Simulation summary

crystal  space group  system  functional  remark  result
Rh self-diffusion along the coincidence interface of Rh(111) with O-terminated α-quartz SiO2(0001)  -  commensurate 13:4 interface supercell, rotated 13.9°, SiO2 strained -1.5%/-1.5%  r²SCAN  this method missed its lab check; an idealized interface  E_f(V_Rh) 0.35 eV
anatase TiO2/SnO2 (001) superlattice  -  repeat unit of 3 then 1 cation planes, zero applied stress, space group P-4m2, ideal anatase parent-cell axes, a ≤ b  LDA  not checked against measurements  length of lattice vector a 3.776 angstrom; b 3.776 angstrom; c-axis length 9.835 angstrom; Vf.u. 35.05 Å^3
CaAl4  I4/mmm, No. 139  Al_Ca-V_Ca pair  r²SCAN  not checked against measurements; a lower path may exist  ΔVm for basal-plane hops 15.0 Å^3; ν* (Vineyard), ⊥ c 0.25 THz; absolute value of the imaginary vibrational frequency at the transition state for diffusion within the basal plane 2.5 THz
amorphous In-Ga mixed oxide with a molar In-to-Ga ratio of 3:1  -  O atom (neighbours Ga at 1.91 Å (which has 5 O), In at 2.15 Å (5 O), In at 2.20 Å (5 O), In at 2.51 Å (6 O); 2.63 Å from the defect) at an O vacancy (charge +1; the missing O was bonded to 3 In and 1 Ga; nearest metals In at 2.1 Å, In at 2.1 Å, Ga at 2.4 Å, In at 2.6 Å and In at 3.6 Å)  HSE06 on r²SCAN geometries  a learned potential made the glass; it may ionize in a larger cell; this form is never the stable one in HSE06  s-orbital spin population in the atom's PAW sphere 0.006 electrons; spin-up minus spin-down p occupancy of the atom's PAW sphere 0.038 electrons
neutral Al atom interacting with a neutral Ni atom in vacuum  -  lowest electronic state found, unrestricted calculation  scalar-relativistic r²SCAN  -  total spin squared ⟨S²⟩ at an interatomic distance of 0.5 Å 3.75; total spin squared ⟨S²⟩ at an interatomic distance of 0.6 Å 3.75; total spin squared ⟨S²⟩ at an interatomic distance of 0.7 Å 3.75; total spin squared ⟨S²⟩ at an interatomic distance of 0.8 Å 3.75; total spin squared ⟨S²⟩ at an interatomic distance of 0.9 Å 1.13; total spin squared ⟨S²⟩ at an interatomic distance of 1 Å 0.77
Ru(0001) (clean surface)  -  reaction Si(nBu)(OH)3 → C4H11O3Si* + H* (by C-H scission; Si(nBu)(OH)3 = butyltrihydroxysilane), 1.01 nm² supercell  r²SCAN+rVV10  crowded by its periodic images  qB(reacting Ru, TS) from Bader charge analysis 0.03 e; qB(reacting C, TS) from Bader charge analysis -0.97 e; qB(reacting H, TS) from Bader charge analysis -0.03 e
amorphous HfO2 with 6.7 OH/nm²  -  H2 adsorbed on a full inhibitor layer of bis(dimethylamino)dimethylsilane (bound by SiMe2(NMe2)2 + H* → SiC4H12N* + C2H7N; 1.7 per nm²), in-plane cell area 1.19 nm², pressure of the gas 10 Pa  transition-state theory on HSE06-D3(BJ)//r²SCAN+rVV10  r2SCAN+rVV10 missed its lab check on layers' densities and losses; one patch of a glass that a learned potential made  log10(θ) at adsorption-desorption equilibrium for the intact molecule, 250 °C, reactions ignored -6.8
amorphous In-Ga oxide (In:Ga = 1:1)  -  Ga atom (bonded to 4 O; 3.95 Å from the defect) at an O vacancy (charge +2; the missing O was bonded to 2 In and 1 Ga; nearest metals In at 2.2 Å, In at 2.4 Å, Ga at 2.8 Å, Ga at 3.1 Å and Ga at 3.4 Å)  r²SCAN  not checked against measurements; a learned potential made the glass; includes a lasting rearrangement of the glass; without the cell's charged background, about 0.2 eV higher per unit of positive charge; with the core hole its sign may differ  Ga 1s BE shift (initial state only) vs. mean Ga BE of the defect-free film 0.20 eV; Ga 1s binding energy shift without final-state effects, relative to the same atom in the absence of the defect 0.12 eV
surface dissociation of adsorbed I2 to 2 adsorbed I atoms on the silicon-terminated (111) facet of CoSi2  -  -  r²SCAN+rVV10//rev-vdW-DF2  not checked against measurements  reaction energy with each species adsorbed separately -1.98 eV
Al2Ru  I4/mmm, No. 139  cell and coordinates from the r²SCAN meta-GGA  r²SCAN with spin–orbit coupling + Boltzmann transport with a constant mean free path  the same calculation in r2SCAN missed its lab check; its Fermi surface is small, so slight doping could change this greatly; it has a gap, or nearly one, in some functional, so may be no metal  initial slope dρ_H/dB of the ordinary Hall resistivity for B ∥ a at 295 K (negative if electron-like) 359 ×10⁻¹⁰ m³/C; weak-field ordinary Hall constant at 295 K for a c-axis field (positive if hole-like) 84.8 ×10⁻¹⁰ m³/C; 295 K ordinary Hall coeff. (low field, avg. over directions, − for electrons, + for holes) 267 ×10⁻¹⁰ m³/C
clean GaN(10-10)  -  reaction SiH2Cl2(g) → SiH2Cl* + Cl* (dissociative adsorption; SiH2Cl goes to the N atom and Cl to the Ga atom) at two bonded surface atoms (bare Ga and bare N), 1.32 nm² cell  r²SCAN+rVV10  -  product-state bond length of the newly formed Si–N bond 1.73 angstrom; product-state bond length of the newly formed Cl–Ga bond 2.18 angstrom
O-vacancy defect in an electrode/orthorhombic Hf0.5Zr0.5O2/electrode sandwich (both electrodes TiN(111), extra O: 5.6 atoms nm⁻²)  -  in orthorhombic Hf0.5Zr0.5O2, 4.0 Å from the outermost electrode plane at interface 2, site coordinated by 2 Hf and 2 Zr, 6.3×10¹³ cm⁻²  LAK  one site in one model; the oxide holds a little charge at the Fermi level; only its sign was checked against measurements  change in electron barrier height, ΔΦB,n (positive = higher EWF) 0.01 eV
first transition state in the aqueous cleavage of the Zn-O bond of Zn(OH)(H2O)2-OGa(OH)2(H2O) (a cluster model of an oxide of In, Ga, Zn or Sn, such as IGZO or ITO) by HF with H3O⁺  -  3 further explicit waters, etchant at 1 mol/L, its parts already together, a path on which the metal first binds the new group; at this point: Zn-F forms  B3LYP-D4/C-PCM  -  d(Zn–O) for the bond to the leaving group 1.974 angstrom; magnitude of the imaginary wavenumber 119 cm-1; forming Zn–F bond distance 2.554 angstrom; bond angle between the attacking and departing groups 91 degrees
Ga dangling bond back-bonded to three N atoms near the interface of SiO2 on the polar faces of GaN  -  0.7 Å into the GaN from interface 1, the Ga face, (0001), of GaN against SiO2, total charge 0, reaction: Ga-H → bare Ga + H on a nearby anion  r²SCAN  one path at one site in one model; the end is hardly a minimum; only H's modes are counted; not checked against measurements  ZPE correction to the forward barrier (H) -0.074 eV; ΔZPE of the forward barrier for D -0.052 eV; ZPE correction to the reverse activation energy (H) -0.110 eV; ZPVE correction to the reverse reaction barrier with D -0.078 eV; zero-point energy of the products minus that of the reactants, with hydrogen 0.036 eV; ZPE correction to the reaction energy (D) 0.026 eV
CoCl adsorbed on Al/Co-terminated CoAl(110)  -  -  RPBE//rev-vdW-DF2  the same calculation in rev-vdW-DF2 missed its lab check; the program warned about an electronic state  energy of formation from Co(s), HCl(g) and H2(g) -0.61 eV
the first intermediate in the aqueous cleavage of the Si-O bond of Si(OH)3-OSiH3 (a cluster model of SiO2) by HF with acetic acid  -  3 further explicit waters, etchant at 1 mol/L, its parts already together, associative path; at this point: adduct  ωB97M-V/SMD//B3LYP-D4  -  Si–O(leaving group) Wiberg bond index 0.53; intrinsic atomic orbital partial charge on the central silicon atom 1.91 e; net atomic charge of the leaving O from IAO population analysis -1.02 e; WBI of the newly formed Si–F bond 0.49